## stage-1 LiC6
r2SCAN results
E_f: 0.0 eV per atom

## MnCoLiO4 (Imma, No. 74)
r2SCAN results
E_f: -1.9 eV per atom

## GdHO (R-3m)
r2SCAN results
E_f: -2.4 eV per atom

## PdRhLiAs (P4/nmm, No. 129)
r2SCAN results
E_f: -0.5 eV per atom

## AcSCl (Pca21)
r2SCAN results
E_f: -2.7 eV per atom

## Mn4ZnS8 (F-43m, No. 216)
PBEsol results
E_f: -0.7 eV per atom

## Co2MnB (Pnma, No. 62)
PBE results
E_f: -0.2 eV per atom

## Ir3Rh2La (P6/mmm, No. 191)
r2SCAN results
E_f: -0.4 eV per atom

## RuCdPb2O6 (C2/m, No. 12)
r2SCAN results
E_f: -1.2 eV per atom

## ReK2Br2Cl4 (I4/m, No. 87)
r²SCAN+rVV10 results
E_f: -1.5 eV per atom

## Li2WO4 (Fmm2)
HSE06 results
E_f: -2.2 eV per atom
measured: Li2WO4 (hexagonal, R-3): formation enthalpy = -1603.7 kJ/mol, or -2.3745 eV/atom (298 K)

## MgHAsO4 (P21/c, No. 14)
r²SCAN+D3 results
E_f: -1.8 eV per atom

## FeNi8S8 (Fm-3m, No. 225)
r2SCAN results
E_f: -0.5 eV per atom

## AlZn2NaO4 (I-4, No. 82)
HSE06 results
E_f: -2.0 eV per atom

## PdI2Br (C2/m, No. 12)
r²SCAN+rVV10 results
E_f: -0.3 eV per atom

## Cl (Cmce)
r²SCAN+rVV10 results
E_f: -0.2 eV per atom

## K3NaS2 (P42/mcm)
r²SCAN+rVV10 results
E_f: -1.2 eV per atom

## AlCoO3 (P21/c, No. 14)
r²SCAN+U results
E_f: -2.3 eV per atom

## TcMnI2Br4 (C2, No. 5)
r²SCAN+U results
E_f: -0.7 eV per atom

## ordered CsHg0.5Zn0.5F3 (Fm-3m, No. 225)
HSEsol results
E_f: -2.4 eV per atom

## SiO2N (Fdd2, No. 43)
r2SCAN results
E_f: -2.3 eV per atom

## palladous chloride (P4/mmm, No. 123)
PBE results
E_f: -0.5 eV per atom
measured: PdCl2 (phase not stated): formation enthalpy = -45.4 kcal/mol (298 K)

## Ti3B4 (Immm, No. 71)
r2SCAN results
E_f: -1.0 eV per atom

## RaRb2Br4 (I-42d, No. 122)
r²SCAN+rVV10 results
E_f: -2.2 eV per atom

## CsGeI3 (R3m)
r2SCAN results
E_f: -0.9 eV per atom

## ScLaBaO4 (Aem2, No. 39)
PBE results
E_f: -3.2 eV per atom

## SnAuEr (P63mc, No. 186)
PBE results
E_f: -0.8 eV per atom

## disodium metasilicate (Cmc21, No. 36)
r2SCAN results
E_f: -2.6 eV per atom
measured: formation enthalpy = -360 kcal/mol (298 K)

## CuNi3O4 (C2/m)
r2SCAN results
E_f: -1.0 eV per atom

## ZnAuMn4 (P4/mmm, No. 123)
r2SCAN results
E_f: -0.2 eV per atom

## Cs3Rb2OBr3 (P4/mmm)
r²SCAN+rVV10 results
E_f: -1.7 eV per atom

## Al2SiCN2 (R3m, No. 160)
r2SCAN results
E_f: -1.2 eV per atom